Computed values

Co11Pd3 (space group P3m1); PBE; total magnetic moment per atom 1.4 μ_B/atom
NbO6Pb2Ti (space group P4/mmm); PBE; total magnetic moment per atom 0.0 μ_B/atom